First-principles data

Q: What does r2SCAN molecular dynamics give for the recoil ejection of HfF5 from the surface of initially bare amorphous HfO2, then modified (O replaced by 2 F: 5.0 per nm²) (kick along the outward normal to the group HfF5 as a whole with ligands that it shared with its neighbours, which has 1 Hf-F and 4 F-Hf bonds to the surface and whose Hf lies 1.87 Å below the highest atom, 1.19 nm² cell at 0 K, one trajectory after a recoil of 13.05 eV) (remark: a learned potential made the glass)?
A: The greatest force pulling the HfF5 back is 5.59 eV/Å, the rise of the HfF5 at the greatest force is 0.50 Å, the angle of its flight from the normal (as the HfF5 comes clear) is 7 degrees, the kinetic energy of its lateral motion (as the HfF5 comes clear) is 0.07 eV, the kinetic energy of its rotation and vibration (as the HfF5 comes clear) is 0.90 eV and the kinetic energy of the slab (as the HfF5 comes clear) is 0.86 eV.